We ran r2SCAN on Pd₅Ni₆Ge₆ (space group Cmm2, No. 35) and found that its net magnetization is 0.00 μB per atom.